Simulation summary

crystal & symmetry & case & functional & ⟨d(Al–O)⟩ over 4 O neighbors of the defect Al [Å] \\
\hline
α-quartz SiO2 & P3221 & Al on Si's site next to Ge on Si's site, charge -1, C1 symmetry & PBEsol at r2SCAN's lattice & 1.742 \\
InGaZnO$_{4}$ & P2/m & Zn-site Al (AlZn), ordered rows of Ga and Zn, defect charge +1, Cs point symmetry & PBEsol at r2SCAN's lattice & 1.828 \\